Simulation summary

baddeleyite-type HfO$_2$, defect pair of lutetium substituting for hafnium and tin substituting for hafnium, charge +1, spin 1, about C1 symmetry, nucleus: O with 3 Hf at 2.05 to 2.21 Å, 2.58 Å from the atom with the most spin | PBEsol on HSE06 geometries | isotropic part of the ¹⁷O hyperfine tensor -4.99 MHz | ¹⁷O anisotropic hfi parameter (A∥ − a)/2 -8.66 MHz | ¹⁷O quadrupole coupling constant -1.96 MHz | N↑ − N↓ in the atom's Voronoi cell 0.115 electrons
interstitial hydrogen close to the interface of a-HfO$_2$ on 1L MoS$_2$, on the a-HfO$_2$ side, 0.5 Å from interface 2, bonds: 1 O at charge +1, 1 Hf at charge -1 | HISS (remark: one site in one model; one charge is only metastable; the same calculation in HSE06 missed its lab check) | E$_t$ − E$_V$ (+1/-1, ML MoS$_2$) 3.34 eV
diamond cubic Si, defect pair of a substitutional gold impurity and a substitutional gallium impurity, spin magnetic moments of 2 and 1 μB in charge states 0 and -1, respectively | DFT-HSE06 (remark: the spin is unsure; such barriers missed their lab check, and real ones can be far lower) | nonradiative electron capture barrier in the Marcus approximation, charge state 0 before capture 0.19 eV | Marcus barrier for hole capture in charge state -1 0.45 eV
Si DB with Si_2O backbonding near the SiO$_2$/Si(001) interface, 1.2 Å into the Si from interface 1, total charge 0, reaction: Si-Cl + H2O → Si-OH + HCl | DFT-r2SCAN (remark: one path at one site in one model; an end point may not be fully relaxed; not checked against measurements) | E$_a$ (forward) 1.23 eV | E$_a$,rev 0.14 eV | ΔE$_{rxn}$ 1.10 eV
amorphous In-Zn-O with In:Zn = 2:1, O atom (bonded to 3 In at 2.03 to 2.18 Å), quenched, defect-free, sample ID 5 | HSE06 on r2SCAN geometries (remark: such values missed their lab check; a learned potential made the glass) | ¹⁷O quadrupole coupling C_Q (eQV_zz/h) 2.86 MHz
the reaction H2* → 2 H* on Si-terminated PtSi(011) (axes b < a < c) precovered with 5.1 H per nm², 1.58 nm² cell | r2SCAN+rVV10//rev-vdW-DF2 (remark: not checked against measurements) | Δ$_r$E for separately adsorbed species 0.05 eV
amorphous Si3N4 with 4.3 NH2 and 4.3 NH per nm², etch step (*N)SiF3 + H2O(g) → *NH + SiF3(OH)(g) (H2O breaking the last Si-N back bond; once the site has reacted with 2 HF), at the Si that starts bonded to F at 1.57, F at 1.58, F at 1.59 and N at 1.68 Å, whose 1.68 Å bond breaks, 1.16 nm² cell | HSE06-D3(BJ)//r2SCAN+rVV10 (remark: not checked against measurements; one patch of a glass that a learned potential made; one site of one small amorphous model; the reference surface relaxed to a lower form; the surface is metastable, as it has a lower form) | energy change on adsorption of the intact reactant (negative if bound) -0.62 eV
low-density amorphous structure of InGaZnO$_4$ at 4.75 grams per cubic centimetre, O atom (neighbours Zn at 1.82 Å (which has 3 O), In at 2.10 Å (5 O), In at 2.23 Å (5 O); 3.91 Å from the defect) at an O vacancy (charge 0; the missing O was bonded to 3 In and 1 Ga; nearest metals In at 2.0 Å, Ga at 2.0 Å, In at 2.2 Å, In at 2.5 Å and Zn at 3.5 Å), broadening = 1 eV, energy calibrated to expt. ZnO peak | r2SCAN with a full core hole (remark: such values missed their lab check; a learned potential made the glass) | O K-edge absorption onset at a cross section of 0.25 Mb 530.65 eV | center of gravity of the O K-edge absorption from 528 to 548 eV 538.54 eV | energy of the 1st of 5 peaks in the oxygen K-edge X-ray absorption spectrum 533.1 eV | energy position of oxygen K-edge XANES peak 2 of 5 536.4 eV | O K-edge photoabsorption peak location (no. 3 of 5) 538.5 eV | O K-edge XAS peak position (4th of 5 peaks) 542.9 eV